DFT results

## initially bare amorphous HfO2, after adsorbing 5.0 HF per nm², 1.20 nm² cell
r²SCAN+rVV10 results
remark: a rebuilt layer, which a real surface needn't reach; one patch of a glass that a learned potential made
Bader charge state (average net charge) of newly added H attached to 1 O: 0.63 e
mean H-O bond length for added H bonded to 1 O: 0.972 Å